Simulation summary

formula, case, theory, QTAIM (Bader) charge of the reacting Cu atom at the transition state [e], QTAIM (Bader) charge of the reacting Si atom at the transition state [e], QTAIM (Bader) charge of the reacting H atom at the transition state [e]
bare Cu(111), "reaction SiH3* → SiH2* + H* (further dissociation; following SiH4 → SiH3* + H*; the grafted Si is bonded to three Cu of the surface), 0.88 nm² cell", r2SCAN+rVV10, -0.05, 1.48, -0.28